Calculated properties

Formula, Symmetry, System, Theory, Result
SrClI, "F-43m, no. 216", -, DFT (PBE), minimum optical phonon frequency ω_min at the Γ point (imaginary modes negative) 89.47 cm^-1
NbRh3, Pm-3m, -, DFT (PBE), minimum optical phonon frequency ω_min at the Γ point (imaginary modes negative) 142.5 cm^-1
ordered Mg0.5Zn0.5O, "Cmmm, no. 65", +0.8% equibiaxial strain in (001), DFT (PBE), minimum optical phonon frequency ω_min at the Γ point (imaginary modes negative) 73.52 cm^-1
Al2PBi, R-3m, -, r2SCAN meta-GGA, minimum optical phonon frequency ω_min at the Γ point (imaginary modes negative) 87.52 cm^-1
γ-InSe, R3m, -, PET-OMat-S+D3(BJ) (machine-learned potential), minimum optical phonon frequency ω_min at the Γ point (imaginary modes negative) 39.26 cm^-1
Nb2CSi, R-3m, -, SevenNet-0 (machine-learned potential), minimum optical phonon frequency ω_min at the Γ point (imaginary modes negative) 149.1 cm^-1
Ga5NP4, "R3m, no. 160", -, MACE-MPA-0 (machine-learned potential), minimum optical phonon frequency ω_min at the Γ point (imaginary modes negative) 53.26 cm^-1
ordered In0.5Ga0.5S, -, freestanding sheet, MACE-MPA-0+D3(BJ) (machine-learned potential), minimum optical phonon frequency ω_min at the Γ point (imaginary modes negative) 59.02 cm^-1
YLuCl6, -, "freestanding sheet, +1.5% equibiaxial in-plane strain", PET-OMat-S (machine-learned potential), minimum optical phonon frequency ω_min at the Γ point (imaginary modes negative) 54.35 cm^-1
Bi3Te2Se, P-3m1, -, PBE+D3(BJ), minimum optical phonon frequency ω_min at the Γ point (imaginary modes negative) 19.47 cm^-1
HgSrN, "P4_2/mmc, no. 131", -, DFT (PBEsol), minimum optical phonon frequency ω_min at the Γ point (imaginary modes negative) 34.45 cm^-1
ordered InP0.5As0.5, "P3m1, no. 156", -, PET-OMat-S (machine-learned potential), minimum optical phonon frequency ω_min at the Γ point (imaginary modes negative) 45.68 cm^-1
YSc2InN4, "I-4m2, no. 119", +1.5% equibiaxial strain in (001), r2SCAN meta-GGA, minimum optical phonon frequency ω_min at the Γ point (imaginary modes negative) 107.8 cm^-1
Al3SbAs2, "P3m1, no. 156", -4.5% equibiaxial strain in (0001), MACE-MPA-0 (machine-learned potential), minimum optical phonon frequency ω_min at the Γ point (imaginary modes negative) 55.78 cm^-1
Pb6S3SeTe2, "C2/m, no. 12", -, PET-OMAD-S (machine-learned potential), minimum optical phonon frequency ω_min at the Γ point (imaginary modes negative) 22.17 cm^-1
Sr3PCl3, Pm-3m, -, DFT (PBEsol), minimum optical phonon frequency ω_min at the Γ point (imaginary modes negative) 56.80 cm^-1; ⟨ε∞⟩ 4.462; static refractive index n(0) averaged over directions 2.112; optical birefringence (extraordinary minus ordinary) 0.000
zincblende germanium carbide, -, uniaxial strain ε = +1.2% along [111], GFN1-xTB (tight binding), minimum optical phonon frequency ω_min at the Γ point (imaginary modes negative) 582.5 cm^-1
ZrPtS4, "C2/m, no. 12", -, PBE+D3(BJ), minimum optical phonon frequency ω_min at the Γ point (imaginary modes negative) -121.5 cm^-1
pyrite-type palladium diarsenide, -, -, DFT (PBE), minimum optical phonon frequency ω_min at the Γ point (imaginary modes negative) 86.72 cm^-1
MnCoNiAl, P4mm, -, SevenNet-l3i5 (machine-learned potential), minimum optical phonon frequency ω_min at the Γ point (imaginary modes negative) 181.2 cm^-1
ordered YTa0.5Nb0.5O4, "C2, no. 5", -, DFT (PBEsol), minimum optical phonon frequency ω_min at the Γ point (imaginary modes negative) 124.2 cm^-1
aluminium diboride, "P6/mmm, no. 191", -, r2SCAN meta-GGA, minimum optical phonon frequency ω_min at the Γ point (imaginary modes negative) 302.6 cm^-1
BiSbSeTe2, -, "freestanding sheet, +1.5% equibiaxial in-plane strain", PET-OMat-S (machine-learned potential), minimum optical phonon frequency ω_min at the Γ point (imaginary modes negative) 38.72 cm^-1
Pd2Au2In3Sn, Amm2, -, MACE-MPA-0 (machine-learned potential), minimum optical phonon frequency ω_min at the Γ point (imaginary modes negative) 27.15 cm^-1